At the r²SCAN level, Cu at the Σ5 (310)/[001] symmetric tilt GB in body-centred cubic Mo (Mo-site substitution at the loosest site, GB area per solute 0.78 nm²) (remark: this method missed its lab check) shows a segregation energy relative to a substitutional site in bulk Mo (negative = favorable segregation) of -0.26 eV.